{"formula": "GaF3(01-12) surface at its five-coordinated site", "case": "reaction Ga(DME)* + 3 F* → Ga vacancy + GaF3(DME)(g) (DME = 1,2-dimethoxyethane) at a top Ga atom (originally bonded to 5 F), in-plane supercell area: 2.01 nm2", "xc": "r2SCAN+rVV10", "remark": "not checked against measurements", "desorption energy of the etch product [eV]": 5.29}
{"formula": "Si40C44H60 model of a-SiC:H at 42 at% H", "case": "reaction Si-C + HCl → Si-Cl + H-C of one molecule with one Si-C bond, in the product, attacked Si[1H, 3C] on a representative 1.95 Å bond, leaving C[4Si] at 108°, 109°, 110° to the bond", "xc": "r2SCAN+rVV10", "remark": "the glass is a bond-switching model", "distance from the attacked Si to the leaving C [Å]": 3.44, "distance from the attacked Si to the molecule's Cl [Å]": 2.09, "distance from the molecule's Cl to the transferred H [Å]": 5.46, "distance from the leaving C to the transferred H [Å]": 1.10}
{"formula": "α-cristobalite SiO2(101) with a single-silanol density of 4.9 nm⁻²", "case": "reaction O-SiH2Me* + NH3 → O-SiHMe(NH2)* + H2 (co-reactant's ligand exchange; following O-H* + SiH3Me → O-SiH2Me* + H2; the grafted Si is bonded to one O of the surface), computational cell spanning 1.63 nm^2", "xc": "transition-state theory on rev-vdW-DF2//r2SCAN+rVV10", "remark": "r2SCAN+rVV10 missed its lab check on barriers; a higher saddle may lie on the way", "log10 of the rate constant of crossing the barrier in s⁻¹ (from the adsorbed state, 300 °C)": -0.2, "log10 of the rate constant of crossing the barrier in s⁻¹ (from the adsorbed state, 400 °C)": 1.4}
{"formula": "MoOI3(ads) → MoOI2(ads) + I(ads) on tetragonal MoSi2(110) (Mo/Si termination)", "xc": "optB88-vdW//rev-vdW-DF2", "remark": "the same calculation in rev-vdW-DF2 missed its lab check", "activation barrier from the adsorbed reactant [eV]": 0.25}
{"formula": "wurtzite GaN", "sg": "P63mc", "case": "S on N's site next to interstitial F, charge 0, Cs symmetry, local vibrational mode: the 3rd highest of 7, mostly of atoms other than the defect's F, in a phonon gap", "xc": "RPBE at r2SCAN's lattice", "remark": "its lab check passed, but had no case like this", "harmonic wavenumber [cm-1]": 511}
{"formula": "monoclinic hafnium oxide", "sg": "P21/c", "case": "substitutional Re on the Hf site", "xc": "DD-RSH-CAM", "distance from the Re atom to its nearest neighbour, O (charge -4) [Å]": 2.01, "displacement of the Re atom from the lattice site (charge -4) [Å]": 0.55}
{"formula": "β-Ga2O3", "sg": "C2/m", "case": "Ge on Ga's site next to Zn on Ga's site, charge +1, spin 1/2, on the Ga site with 4 O at a mean 1.84 Å and the Ga site with 4 O at a mean 1.84 Å, about C1 symmetry, nucleus: Ga with 6 O at 1.93 to 2.07 Å, 2.03 Å from the atom with the most spin", "xc": "PBEsol on HSE06 geometries", "net spin on the atom (in its Voronoi cell) [electrons]": -0.004}
{"formula": "AlAs", "sg": "F-43m", "case": "B on Al's site at the As core of the perfect 60° dislocation, Burgers vector 1/2⟨110⟩, line along ⟨110⟩, glide plane (111), core structure: glide set, with a 5/7 ring and a single period, one defect per 16.1 Å of line", "xc": "HSE06 on r2SCAN geometries", "remark": "the same calculation in r2SCAN missed its lab check in Si", "binding energy to the dislocation (positive if they attract, charge 0) [eV]": 0.61}
{"formula": "NiSi", "sg": "Pnma", "case": "MnP-type structure, axes b < a < c, in uniaxial strain normal to (010), lateral lattice held", "xc": "DFT (r2SCAN)", "remark": "past the first instability in r2SCAN", "lowest phonon frequency (over a small supercell's wavevectors without the translations, negative if imaginary, at 15% tensile strain) [THz]": -0.73, "lowest phonon frequency (over a small supercell's wavevectors without the translations, negative if imaginary, at 18% tensile strain) [THz]": -2.44, "lowest phonon frequency (over a small supercell's wavevectors without the translations, negative if imaginary, at 30% tensile strain) [THz]": -4.14}
{"formula": "NbAl3", "sg": "I4/mmm", "case": "Au on Nb's site, rich limits set by the pure elements or spontaneous vacancies, ignoring other compounds", "xc": "optB86b-vdW on r2SCAN geometries", "remark": "not checked against measurements", "solution energy (Nb-rich, Au from bulk Au) [eV]": 1.83, "solution energy (Al-rich, Au from bulk Au) [eV]": 0.15}
{"formula": "amorphous indium gallium oxide with an atomic In:Ga ratio of 1:2", "case": "O atom (bonded to 1 In and 2 Ga; 3.97 Å from the defect) at an O vacancy holding two H (charge +2; as one H on metal and a hydroxyl; the missing O was bonded to 3 Ga; nearest metals Ga at 2.0 Å, Ga at 2.1 Å, Ga at 2.3 Å, Ga at 2.8 Å and Ga at 3.1 Å)", "xc": "DFT (r2SCAN)", "remark": "such values missed their lab check; a learned potential made the glass", "quadrupole coupling C_Q of ¹⁷O [MHz]": 6.09, "field-gradient asymmetry η": 0.25}
{"formula": "the reaction SiCl4* → SiCl3* + Cl* on Si-terminated CoSi2(111) precovered with 0.7 iPr-dad per nm²", "case": "1.49 nm² cell, iPr-dad: 1,4-diisopropyl-1,4-diazabutadiene", "xc": "harmonic transition-state theory on RPBE//rev-vdW-DF2", "remark": "may be too fast, as any rise to the separated fragments isn't counted", "log10 of the reaction probability per collision from the gas (300 °C, if the layer doesn't block it)": -18.1}
{"formula": "C (carbon)", "sg": "P63/mmc", "case": "cleavage along the (11-20) plane, graphitic phase, cleaved between atomic planes spaced 1.23 Å apart", "xc": "r2SCAN+rVV10", "remark": "not checked against measurements", "rigid work of separation (both faces together, unrelaxed) [J/m²]": 13.06, "peak traction (in rigid separation) [GPa]": 117.7, "opening at the peak traction [Å]": 0.5, "rigid work of separation per broken bond [eV]": 5.78}
{"formula": "GaAl3P4", "sg": "P-43m", "case": "Bi on Al's site, an ordered alloy, with the pure elements as reservoirs", "xc": "hybrid DFT (HSE06)", "remark": "not checked against measurements", "formation energy with Fermi level in mid gap [eV]": 3.35, "most stable charge with Fermi level in mid gap [e]": 1, "formation energy with Fermi level at valence band top (charge +2) [eV]": 1.46, "formation energy with Fermi level at valence band top (charge +1) [eV]": 2.20, "formation energy with Fermi level at valence band top (charge 0) [eV]": 3.50}
{"formula": "InP", "sg": "F-43m", "case": "ordered alloy with Ge on 1 of 8 In sites, neutral In7GeP8 cell of symmetry F-43m, in shear on (111) along [11-2], other stresses relaxed", "xc": "RPBE", "remark": "not checked against measurements; earlier instabilities weren't tested", "ideal shear strength (first peak of the true stress) [GPa]": 3.67, "engineering shear strain at the peak stress [%]": 35, "change in the ideal shear strength from the pure host's [%]": -16.7}
{"formula": "LaF3 surface with (0001) orientation", "case": "ligand transfer F* + Al(CH3)3 → CH3* + AlF(CH3)2, which hands CH3 to a top La atom (originally bonded to 9 F; already with 1 CH3 in place of as many F), in-plane supercell area: 1.33 nm2", "xc": "r2SCAN+rVV10", "remark": "the ligand ends on another atom", "C-La distance in the product between the atoms that were meant to bond [Å]": 3.77}
{"formula": "amorphous indium gallium zinc oxide with an atomic ratio of In:Ga:Zn = 2:1:3", "case": "Zn atom (bonded to 4 O; to 5 O without the defect; 2.51 Å from the defect) at an O vacancy holding two H (charge +2; as one H on metal and a hydroxyl; the missing O was bonded to 2 In and 2 Zn; nearest metals In at 2.1 Å, In at 2.2 Å, Zn at 2.6 Å, Zn at 3.1 Å and Zn at 3.2 Å)", "xc": "DFT (r2SCAN)", "remark": "such values missed their lab check; a learned potential made the glass", "quadrupole coupling C_Q of ⁶⁷Zn [MHz]": -15.8, "field-gradient asymmetry η": 0.43}
{"formula": "hexagonal La2O3(0001) hydroxylated to 10.0 OH groups/nm²", "case": "surface O atom (bonded to 2 La, and to Si of the adsorbate; accepting an H bond from O; level with the adsorbate-free surface's top heavy atom) beside the adsorbed product of the step O-H* + SiH3(NiPr2) → O-SiH3* + HNiPr2, surface coverage 0.83 nm⁻²", "xc": "r2SCAN ΔSCF on r2SCAN+rVV10 geometries", "remark": "its lab check passed, but had no case like this; one of several forms of this termination; the surface is metastable, as it has a lower form; the substrate's O line converged slowly; the product may have lower forms; a little less sure, as it converged slowly", "core-level O 1s binding-energy shift (relative to the substrate's own line) [eV]": 2.11, "final-state (screening) part of the O 1s shift (relative to the substrate's own line) [eV]": 1.10}
{"formula": "product complex of the gas-phase protolysis Ni(CH2CHCH2)Cp + HN(CH3)2 → Ni(N(CH3)2)Cp + CH3CHCH2", "case": "multiplicity = 1", "xc": "PW6B95-D3(BJ)//ωB97X-D3(BJ)", "remark": "not checked against measurements", "enthalpy at 298 K relative to the separated reactants [kJ/mol]": 21.4}
{"formula": "amorphous indium gallium zinc oxide with an atomic ratio of In:Ga:Zn = 1:1:4", "case": "nearest metal to an H on metal at an O vacancy holding one H (charge -1; with two electrons trapped on metals)", "xc": "r2SCAN ΔSCF", "remark": "not checked against measurements; a learned potential made the glass; most sites may ionize in a larger cell; some sites include a lasting rearrangement of the glass; most sites are probably less stable than at charge +1", "scatter (1σ) of the core-level Ga 2p binding-energy shift (over 5 sites where that is Ga) [eV]": 0.22, "scatter (1σ) of the core-level Zn 2p binding-energy shift (over 16 sites where that is Zn) [eV]": 0.26}
{"formula": "K atom dissolved interstitially in amorphous TaC", "case": "initially placed in the largest voids and relaxed, averaged over sites", "xc": "RPBE on r2SCAN geometries", "remark": "not checked against measurements; a learned potential made the glass; an estimate, as the glass settled further at some sites; the glass settled further at some sites", "solution energy (against bulk K) [eV]": 2.63}
{"formula": "the reaction ZrCpCl2* → ZrCpCl* + Cl* on Al-terminated D023-ZrAl3(110)", "xc": "rev-vdW-DF2", "remark": "this method puts whole depositions too far uphill", "reaction energy (each species adsorbed separately) [eV]": -0.20}
{"formula": "amorphous indium zinc oxide with an atomic In:Zn ratio of 1:3", "case": "In atom (with a share of the trapped electrons; neighbours O at 2.03, 2.17 and 2.18 Å; nearest metal Zn at 2.51 Å; 3.35 Å from the defect) at interstitial H (charge -1; as a hydroxyl; nearest metals Zn at 2.5 Å, Zn at 2.6 Å, Zn at 2.7 Å, Zn at 2.7 Å and In at 2.9 Å)", "xc": "DFT (r2SCAN)", "remark": "such values missed their lab check, which had only other elements; a learned potential made the glass; it may ionize in a larger cell; metals trap two of the electrons, and in HSE06 such forms are almost never as stable as charge +1; includes a lasting rearrangement of the glass", "quadrupole coupling C_Q of ¹¹⁵In [MHz]": -377, "field-gradient asymmetry η": 0.59}
{"formula": "Ru(Me-amd) adsorbed on Ru(10-15) precovered with 13.3 O per nm²", "case": "1.35 nm² cell, Me-amd: N,N'-dimethylacetamidinate", "xc": "rev-vdW-DF2", "remark": "this method missed its lab check on clean surfaces; the layer rearranges into a higher form than its reference, and a lower one may exist; the search may have missed a lower arrangement of the layer", "formation energy (against Ru(s), CH4(g), NH3(g) and H2(g)) [eV]": 4.26}
{"formula": "second transition state in the aqueous cleavage of the Si-C bond of Si(OSiH3)(OH)2-CH3 (a cluster model of a low-k organosilicate) by water (helped by ethylenediamine)", "case": "3 further explicit waters, etchant at 1 mol/L, associative path; at this point: Si-C breaks and H transfer", "xc": "B3LYP-D4/C-PCM", "Si-C distance (bond to the leaving group) [Å]": 2.553, "magnitude of the imaginary frequency [cm-1]": 990}
{"formula": "Mn on a Si site at the Σ5 (310)[001] symmetric tilt grain boundary of CaF2-type NiSi2", "case": "solute at the most compressed Si site of the GB, 1 atom per 0.92 nm²", "xc": "DFT (r2SCAN)", "remark": "not checked against measurements", "segregation energy from a substitutional site in bulk NiSi2 (negative if bound) [eV]": 0.59}
{"formula": "clean (110) surface of molybdenum", "case": "band of the twist of CH2 bonded to C and Ru (mixed with the rock of CH2 bonded to C and Ru; the higher in wavenumber of 2 such; one mode per cell) at the reacting site after the step Ru(dmbd)(CO)3 → Ru(dmbd)(CO)2* + CO* (dmbd = 2,3-dimethylbutadiene), slab model with a cell area of 1.1 nm²", "xc": "r2SCAN+rVV10", "remark": "such values missed their lab check in r2SCAN+rVV10; the product may have lower forms", "harmonic wavenumber [cm-1]": 796, "harmonic wavenumber with D in place of H [cm-1]": 584}
{"formula": "amorphous indium gallium zinc oxide with an atomic ratio of In:Ga:Zn = 3:1:1", "case": "Ga atom (bonded to 4 O; 3.19 Å from the defect) at interstitial H (charge -1; as H on metal; nearest metals In at 1.8 Å, In at 2.0 Å, Ga at 3.2 Å, Zn at 3.3 Å and Ga at 3.5 Å)", "xc": "DFT (r2SCAN)", "remark": "not checked against measurements; a learned potential made the glass; usually not the lowest form at this charge; without the cell's charged background, about 0.2 eV higher per unit of positive charge; with the core hole its sign may differ", "initial-state Ga 1s binding-energy shift (relative to its element's mean in the defect-free film) [eV]": 0.28, "initial-state Ga 1s binding-energy shift (relative to the same atom without the defect) [eV]": 0.03}
{"formula": "product complex of the gas-phase ligand exchange Sn(N(CH3)2)4 + Al(CH3)3 → Sn(N(CH3)2)3(CH3) + Al(N(CH3)2)(CH3)2", "case": "multiplicity = 1", "xc": "ωB97X-D3(BJ)", "entropy at 298 K and 1 bar relative to the separated reactants [J/(mol K)]": -225.9, "N-Al distance (additional bond between the two reactants) [Å]": 1.96, "N-Al Mayer bond order (additional bond between the two reactants)": 0.58, "total Hirshfeld charge on the first reactant's atoms [e]": 0.11}
{"formula": "inward diffusion of O at the Al-terminated γ-TiAl(110) surface", "case": "indices of the four-atom cell, the most weakly bound atom of an adsorbed layer of 10.2 O atoms/nm² (7 per cell), with the others left on the surface, from its most stable site on the surface to that up to 2.15 Å deep", "xc": "rev-vdW-DF2 + harmonic transition-state theory", "remark": "not checked against measurements; the saddle leads to a state with another adatom moved", "log10 of the rate constant in s⁻¹ (200 °C)": 3.4, "log10 of the rate constant in s⁻¹ (300 °C)": 5.1, "log10 of the rate constant in s⁻¹ (400 °C)": 6.3}
{"formula": "ordered Hf0.5Zr0.5O2", "sg": "Pc", "case": "substitutional Al on the Hf site paired with substitutional Si on the Hf site, polar orthorhombic phase, alternating Hf/Zr (001) layers, charge state -1", "xc": "DFT (r2SCAN)", "remark": "such values missed their lab check", "initial-state O 1s binding-energy shift from the perfect crystal (one atom 0.8 Å from the defect's centre) [eV]": 0.25, "initial-state O 1s binding-energy shift from the perfect crystal (one atom 2.0 Å from the defect's centre) [eV]": 0.50, "initial-state O 1s binding-energy shift from the perfect crystal (mean over 2 atoms 2.3 Å from the defect's centre) [eV]": -0.34, "initial-state O 1s binding-energy shift from the perfect crystal (one atom 2.6 Å from the defect's centre) [eV]": 0.40, "initial-state O 1s binding-energy shift from the perfect crystal (one atom 2.8 Å from the defect's centre, the 3rd highest in value of 3 sorts there) [eV]": -0.68, "initial-state O 1s binding-energy shift from the perfect crystal (one atom 2.8 Å from the defect's centre, the 2nd highest in value of 3 sorts there) [eV]": -0.26}
{"formula": "amorphous indium gallium zinc oxide with an atomic ratio of In:Ga:Zn = 2:1:2", "case": "O atom (neighbours Zn at 1.96 Å (which has 5 O), Zn at 1.99 Å (5 O), In at 2.11 Å (6 O), In at 2.25 Å (6 O)), non-defective cell, melt-quench realization 7, spectrum broadened by 1 eV, photon energies calibrated using the experimental ZnO peak", "xc": "r2SCAN with half a core hole", "remark": "not checked against measurements; a learned potential made the glass", "peak cross-section of the O K-edge absorption (1st of 4 peaks) [Mb]": 0.86, "peak cross-section of the O K-edge absorption (2nd of 4 peaks) [Mb]": 0.99, "peak cross-section of the O K-edge absorption (3rd of 4 peaks) [Mb]": 1.00, "peak cross-section of the O K-edge absorption (4th of 4 peaks) [Mb]": 0.46}